First-principles data

fifth intermediate in the aqueous cleavage of the Si-N bond of Si(NH2)2F-NHSiH3 (a cluster model of silicon nitride) by H2SO4, 3 further explicit waters, etchant at 1 mol/L, its parts already together, associative path; at this point: adduct / B3LYP-D4/C-PCM / Si–N distance to the leaving group 1.760 angstrom
gaseous WF5(NHMe), name: pentafluoro(methylamido)tungsten / ωB97M-V//ωB97X-D3(BJ) / W 5d AO contribution to the excess-electron MO (optimized anion) 70 % / F 2p AO contribution to the excess-electron MO (optimized anion) 21 % / added-electron orbital character not attributable to occupied free-atom shells (geometry-optimized anion) 6 % / root-mean-square (RMS) radius of the orbital occupied by the extra electron in the geometry-optimized anion 1.4 angstrom
gaseous RuBr2⁺, quartet, cation of: ruthenium dibromide / B2GP-PLYP-D3(BJ)//ωB97X-D3(BJ) (remark: a ground state's spin is unsure) / ΔE_elec(sextet − quartet) 0.02 eV
low-density amorphous structure of InGaZnO4 at 5.24 grams per cubic centimetre, O atom (bonded to 1 In, 1 Ga and 1 Zn; 3.90 Å from the defect) at an O vacancy holding one H (charge +1; as H on metal; the missing O was bonded to 2 In and 2 Zn; nearest metals Zn at 1.7 Å, In at 2.3 Å, Zn at 2.4 Å, In at 2.8 Å and Zn at 4.3 Å) / LAK on r2SCAN geometries (remark: such values missed their lab check; a learned potential made the glass; includes a lasting rearrangement of the glass; the sign means little, as η is near 1) / ¹⁷O QCC (C_Q) 4.91 MHz
B-decorated Σ9 (114)[1-10] symmetric tilt grain boundary in bcc W, interstitial site, solute coverage 4.69 atoms/nm² / r2SCAN + Landauer transport (remark: this method missed its lab check on pure metals' clean boundaries; the functionals differ widely on the added resistance; may not be converged) / ΔγGB (specific resistance change from the clean GB) 0.24 fΩ m² / RA 1.56 fΩ m² / R̄ 57.6 % / Landauer G/A 0.3685 ×10¹⁵ S/m²
α-quartz silica (#154), Br on the O site, total spin moment of 1 μB in the 0 charge state and 0 μB in the -1 charge state / DD-r2SCAN (remark: such values missed their lab check) / lattice relaxation energy in charge state 0, starting from the relaxed structure of charge state -1 2.85 eV / dimensionless Huang–Rhys coupling constant S for the defect relaxing in charge state 0 from its charge -1 geometry 120 / effective vibrational energy ħΩ of the charge 0 state along the 0/-1 configuration coordinate 21 meV / lattice relaxation energy in charge state -1, starting from the relaxed structure of charge state 0 1.95 eV / dimensionless Huang–Rhys coupling constant S for the defect relaxing in charge state -1 from its charge 0 geometry 67 / effective vibrational energy ħΩ of the charge -1 state along the 0/-1 configuration coordinate 25 meV
bare Cu(111) substrate, ordered monolayer of the phosphonic acid C11H26NO3P (R-PO(OH)2 → RPO3H* + ½ H2, R = 11-aminoundecyl), molecules packed at 5.21 per nm², 2 to a cell / BEEF-vdW on rev-vdW-DF2 geometries (remark: this kind of calculation missed its lab check; such changes were mostly too negative) / Φ_coated − Φ_uncoated -0.76 eV
4H-SiC(11-20)/SiO2 interface structure, O atom (bonded to 1 C at 1.37 Å and 1 Si at 1.66 Å with an angle of 114°; bonded to the added C; 2.8 Å into the amorphous SiO2 from the interface) at interstitial C (charge +2; 3.9 Å into the amorphous SiO2 from the interface) in a stack / HSE06 ΔSCF (remark: atoms' shifts narrowly missed their lab check; one small model of the interface; includes a wider rearrangement of the stack; not converged with the cell's size) / O 1s binding energy shift relative to the average inside the defect-free amorphous SiO2 0.86 eV
Si(111), with one Cl on each top Si atom, etch step Cl2(g) → Cl (held as an anion, near the surface but with no covalent bond to it) + Cl (on its neighbour Si and a further Si), with the surface's Si-Si parted (the first reaction of Cl2 near the Si-Si back bond of (*Si)3SiCl), 1.15 nm² cell / RPBE//r2SCAN+rVV10 (remark: not checked against measurements) / adsorption energy E_ads prior to reaction, with negative values for exothermic adsorption 0.08 eV / product energy with respect to the separated reactants 2.30 eV
aluminum atom replacing sulfur in a free-standing 2H-WS2 monolayer / dielectric-dependent range-separated hybrid r2SCAN (remark: such values missed their lab check) / trap level Et − Ev (+1/0) 0.69 eV / donor ionization energy (+1/0) 2.24 eV / ε(+1/0) vs. vacuum -5.74 eV / acceptor ionization energy (0/−1) 1.92 eV / trap depth Ec − Et (0/−1) 1.01 eV / ε(0/-1) vs. vacuum -4.51 eV
Ta(NH3)I(ads) on nitrogen-terminated ε-TaN(10-11) / rev-vdW-DF2 / Bader net charge Q_ads 0.74 e / adsorption-induced work function change at a coverage of one adsorbate per 1.12 nm² -0.95 eV / maximum harmonic vibrational wavenumber of the adsorbate 3429 cm^-1
gaseous AlI3, name: aluminium triiodide / ωB97X-D3(BJ) / Al–I distance (center to ligand) 2.426 angstrom / iodine–aluminum–iodine angle 120 °
the reaction IrF6* + AlCl3* → IrF5* + AlCl3F* on Al/Ir-terminated IrAl(110) / harmonic transition-state theory on r2SCAN+rVV10//rev-vdW-DF2 (remark: the same calculation in rev-vdW-DF2 missed its lab check on barriers; the surface itself rearranges; only an estimate, as no saddle converged) / log₁₀(k1/s⁻¹), forward step, per site with θ = 1 for each adsorbed reactant, T = 200 °C 8.4 / log₁₀(k1/s⁻¹), forward step, per site with θ = 1 for each adsorbed reactant, T = 300 °C 9.0 / log₁₀(k1/s⁻¹), forward step, per site with θ = 1 for each adsorbed reactant, T = 400 °C 9.5
gaseous SiMe(OH)3, name: trihydroxy(methyl)silane / ωB97M-V//ωB97X-D3(BJ) / contribution of oxygen 2p atomic orbitals to the molecular orbital that loses an electron on vertical ionization 55 % / contribution of carbon 2p atomic orbitals to the molecular orbital that loses an electron on vertical ionization 34 % / √⟨r²⟩ of the orbital emptied upon vertical ionization 1.8 angstrom
gaseous RuOF2⁻, doublet, anion of: difluorooxoruthenium / B2GP-PLYP-D3(BJ)//ωB97X-D3(BJ) (remark: spin-contaminated) / electronic spin-state splitting E_quartet − E_doublet 0.16 eV
titanium nitride (#225), Pt diffusing by the vacancy mechanism, substitutional on the N site, paired with V_N / PBEsol on r2SCAN geometries (remark: not checked against measurements) / solute–vacancy binding energy (positive = attractive) 0.05 eV